r2SCAN+rVV10 gives Cr1 I1 Mn1 Se1 Te1 (space group Pnma) a largest atomic moment of 4.33 μB, a magnetisation of 0.72 T and a lead of parallel spins over the best other order of 29.3 meV per magnetic atom. Experimentally, Cu1 Gd1 Si1 (AlB2 type, P6/mmm) has a saturation moment per atom of 2.3 μB. r2SCAN predicts that Cu1 Gd1 Si1 (space group P6̄m2) has a largest atomic moment of 7.15 μB, a magnetisation of 1.50 T, a size of the spin polarisation at Fermi level of 29 % and a lead of parallel spins over the best other order of 39 meV per magnetic atom. r2SCAN+U+rVV10 gives Mn2 O4 Sr1 (space group C222₁) a largest atomic moment of 3.29 μB, a magnetisation of 0.00 T and a lead of parallel spins over the best other order of -21 meV per magnetic atom. r2SCAN+U gives O8 Sc2 V5 (space group P2) (remark: the magnetic order is undecided) a largest atomic moment of 2.16 μB, a magnetisation of 0.00 T and a lead of parallel spins over the best other order of -245.5 meV per magnetic atom. r2SCAN predicts that Gd2AuGe (space group Amm2) has a largest atomic moment of 7.14 μB, a magnetisation of 1.76 T, a size of the spin polarisation at Fermi level of 59 % and a lead of parallel spins over the best other order of 7 meV per magnetic atom. r2SCAN predicts that Al1 Mn1 O5 P1 (space group C2/m) has a largest atomic moment of 4.02 μB, a magnetisation of 0.00 T and a lead of parallel spins over the best other order of -48 meV per magnetic atom. r2SCAN gives Fe1 Ge4 Mn1 (space group Cm) a largest atomic moment of 3.25 μB, a magnetisation of 0.00 T, a size of the spin polarisation at Fermi level of 0.0 % and a lead of parallel spins over the best other order of -82.1 meV per magnetic atom. r2SCAN+rVV10 gives I6 Li2 Re1 (space group P6̄2m) a largest atomic moment of 1.98 μB and a magnetisation of 0.12 T. PBE gives Cu1 F8 Sb1 (space group Cmme) a largest atomic moment of 0.87 μB, a magnetisation of 0.00 T and a lead of parallel spins over the best other order of -145 meV per magnetic atom. r2SCAN predicts that Sr2CoMnO5 (space group Pmc21) has a largest atomic moment of 3.09 μB, a magnetisation of 0.00 T and a lead of parallel spins over the best other order of -134 meV per magnetic atom. r2SCAN+U+rVV10 gives bracewellite (CrO(OH)) a largest atomic moment of 2.44 μB, a magnetisation of 1.08 T and a lead of parallel spins over the best other order of 1 meV per magnetic atom. r2SCAN gives Ba2TiWO6 (space group Fm-3m) a largest atomic moment of 0.12 μB, a magnetisation of 0.04 T and a size of the spin polarisation at Fermi level of 10 %.